Simulation summary

With DFT-r2SCAN, we obtain for MgAl2GeN4 in I-42m a formation energy of -1.15 eV per atom.
Calculations on C15 ScCo2 with DFT-r2SCAN yield a largest atomic moment of 1.53 μB, a magnetisation of 0.60 T, a size of the spin polarisation at Fermi level of 61 % and a lead of parallel spins over the best other order of 72 meV per magnetic atom.
With DFT-r2SCAN, we obtain for KLiSe(0 0 1) surface in #129 a surface energy of 0.18 J/m².
Calculations on MgTi4N5 in Immm with DFT-r2SCAN yield a spread of the superconducting gap over the Fermi surface in r2SCAN, with any correction for spin-orbit coupling of 59 %, a London penetration depth without defects in r2SCAN, with any correction for spin-orbit coupling of 50 nm, a coherence length without defects in r2SCAN, with any correction for spin-orbit coupling of 54 nm, a product of λ and the phonons' mean square energy in r2SCAN, with any correction for spin-orbit coupling of 1155 meV², a logarithmic mean energy of the phonons that couple in r2SCAN, with any correction for spin-orbit coupling of 31.8 meV and a thermodynamic critical field at 0 K of 94 mT.
Calculations on AgCd2InS4 in Pmn21 with DFT-HSE06 yield a calculated band gap of 1.89 eV.
Calculations on Ti2WO6 in #162 with r²SCAN+U yield a largest atomic moment of 0.94 μB, a magnetisation of 0.24 T and a lead of parallel spins over the best other order of 2 meV per magnetic atom.
With r²SCAN+U, we obtain for Zn3Mn3(AsO4)4 in #14 a bulk modulus of 62 GPa.
With DFT-r2SCAN, we obtain for K3AuTe in Pnma a net magnetic moment of 0.00 μB per atom.
With Boltzmann equation in r²SCAN, we obtain for Mg2CdO3 in P-3m1 a share of the lattice thermal conductivity that is tunnelling between modes at 300 K by the Boltzmann equation in r2SCAN of 3.72 %, a ratio of the lattice thermal conductivity in r2SCAN at 300 K in the best direction to that in the worst of 1.46, a lattice thermal conductivity in r2SCAN at 300 K in the worst direction of 8.01 W/(m K), a mean width of the phonons, as a share of their frequency, in r2SCAN at 300 K of 1.9 % and a mean lattice thermal conductivity at 300 K by the Boltzmann equation in r2SCAN of 10.45 W/(m K).
With DFT-r2SCAN, we obtain for Ca2Cu7 in R-3m a bulk modulus of 91 GPa.
With DFT-r2SCAN, we obtain for BaMg3Zn2 in #191 a resistivity at 300 K of a square wire 8 nm wide in r2SCAN, with any correction for spin-orbit coupling of 34.7 μΩ cm, a Drude lifetime of the electrons at 300 K in r2SCAN, with any correction for spin-orbit coupling of 10.0 fs, a phonon-limited resistivity at 77 K by Ziman's formula in r2SCAN, with any correction for spin-orbit coupling of 8.35 μΩ cm, a plasma energy in r2SCAN, with any correction for spin-orbit coupling of 3.36 eV, a rise of the phonon-limited resistivity with temperature at 300 K in r2SCAN, with any correction for spin-orbit coupling of 0.350 % per K and a ratio of the highest to the lowest resistivity by direction of 2.60.
Calculations on Ca3AlAs3 in #62 with r²SCAN+rVV10 yield a shear modulus of 34 GPa and a Young's modulus of 85 GPa.
Calculations on Co4Ni3(10-14) surface in #166 with r²SCAN+rVV10 yield a work function of 4.91 eV.
Calculations on monoclinic perovskite bismuth scandium oxide (temperature: 300, mass of: Bi, mass: 138.9) with Boltzmann equation in r²SCAN, with Bi's mass set to 138.9 yield a share of the lattice thermal conductivity that is tunnelling between modes at 300 K by the Boltzmann equation in r2SCAN, with one element's mass changed of 19.68 %, a share of the heat-carrying phonons' scattering that is by four-phonon collisions at 300 K by the Boltzmann equation in r2SCAN, with one element's mass changed of 18.8 %, a free path beyond which half of the heat is carried at 300 K by the Boltzmann equation in r2SCAN, with one element's mass changed of 11.8 nm, a lattice thermal conductivity along a at 300 K by the Boltzmann equation in r2SCAN, with one element's mass changed of 2.77 W/(m K), a lattice thermal conductivity along b at 300 K by the Boltzmann equation in r2SCAN, with one element's mass changed of 2.41 W/(m K) and a lattice thermal conductivity along c at 300 K by the Boltzmann equation in r2SCAN, with one element's mass changed of 2.38 W/(m K).
With phonons at Γ and the response to a field (r²SCAN+rVV10), we obtain for bismuth oxysulphide in #58 a static permittivity, as AMSET was given it of 217.0 and a polar phonon's effective energy of 40 meV.
Calculations on LiPd7 in #225 with r²SCAN+DMFT at 600 K with a fixed double counting, paramagnetic, with an assumed rate for phonons (remark: with mostly assumed scattering) yield a resistivity at 600 K by DMFT of 22 μΩ cm and a Seebeck coefficient at 600 K by DMFT of -25.5 μV/K.
Calculations on ordered CdTe0.5S0.5 in #115 with r²SCAN+rVV10 yield a net magnetic moment of 0.00 μB per atom.
Calculations on PdPt4 in #71 with DFT-PBEsol yield a formation energy of -0.02 eV per atom.
Calculations on Fe2CoAl in #216 with r²SCAN, for the best-conducting or the mean polarisation (remark: above a zero of ε1 at 1.24 eV that is too damped to count) yield an energy of the lowest plasmon for the best-conducting or the mean polarisation of 17.04 eV.
Calculations on LiPd2Ag3 in Cmmm with DFT-r2SCAN yield a phonon-limited resistivity at 300 K along the best direction of 3.41 μΩ cm.
Calculations on the (011) surface of Bi24Sb2O41 in P222 with DFT-r2SCAN yield an ionization potential of 5.07 eV.
With DFT-r2SCAN, we obtain for La3ZnO in #74 a resistivity at 300 K of a square wire 8 nm wide in r2SCAN, with any correction for spin-orbit coupling of 108.6 μΩ cm, a Drude lifetime of the electrons at 300 K in r2SCAN, with any correction for spin-orbit coupling of 6.0 fs, a phonon-limited resistivity at 77 K by Ziman's formula in r2SCAN, with any correction for spin-orbit coupling of 19.63 μΩ cm, a plasma energy in r2SCAN, with any correction for spin-orbit coupling of 2.97 eV, a rise of the phonon-limited resistivity with temperature at 300 K in r2SCAN, with any correction for spin-orbit coupling of 0.348 % per K and a ratio of the highest to the lowest resistivity by direction of 1.13.
In the lab, BeAl2O4 (Pnma) shows a density of 3.73 g/cm³ (chrysoberyl). With DFT-r2SCAN, we obtain for chrysoberyl (beryllium aluminium oxide) a density of 3.71 g/cm³, an energy above competing phases of -16 meV/atom and a cohesive energy of 6.42 eV/atom.
With PBE0, we obtain for SrCu2O2 in #141 a formation energy of -1.46 eV per atom.